DFT results

Q: What does r²SCAN give for orthorhombic Ta$_{3}$WB$_{4}$ (space group Amm2, orthorhombic)?
A: The mean Bader charge (Ta) is 1.22 e, the mean Bader charge (W) is 0.54 e and the mean Bader charge (B) is -1.05 e.

Task: estimate the r2SCAN+U shifted to the HSE06 gap result for CaVSi4O10 (space group P4/ncc).
Answer: refractive index at 589 nm (across c) 1.62 and refractive index at 589 nm (along c) 1.64

Q: What does r2SCAN+rVV10 give for the 121Sb Mössbauer effect in monoclinic Ti$_{2}$SbSe$_{6}$ (space group C2/m, monoclinic)?
A: The isomer shift against InSb (Sb) is -2.45 mm/s, the quadrupole coupling (Sb) is -1.86 mm/s, the field gradient Vzz (Sb) is 4.23 ×10²¹ V/m² and the field gradient's asymmetry (Sb) is 0.33.

Q: What does r2SCAN+U give for triclinic Li$_{3}$MnV(P$_{2}$O$_{7}$)$_{2}$ (space group P1, triclinic)?
A: The volume is 12 Å³ per atom.

Q: What does r2SCAN+U give for orthorhombic KMn$_{2}$Ti$_{2}$O$_{7}$ (space group Imm2, orthorhombic)?
A: The magnetic moment is 0.0 μB per atom.

Q: What does r²SCAN give for monoclinic Zr$_{4}$Rh$_{3}$Pd (space group Pm, monoclinic)?
A: The unscreened plasma energy of free electrons is 3.14 eV, the least unscreened plasma energy over polarisations is 3.01 eV, the lowest plasmon is 12.88 eV, the sunlight absorbed by an opaque piece is 45 %, the daylight through a 10 nm film is 22 % and the width of hyperbolic range is 0.00 eV.

Task: estimate the r2SCAN + SOC result for NaLiSnSe2 (space group C2/m).
Answer: valence spin splitting 0.00 meV, valence spin splitting coefficient α 0.00 eV Å, conduction spin splitting 0.00 meV and conduction spin splitting coefficient α 0.00 eV Å

Task: estimate the r²SCAN result for hexagonal SrVGe$_{3}$ (space group P6$_{3}$/mmc, hexagonal).
Answer: magnetic moment 0.0 μB per atom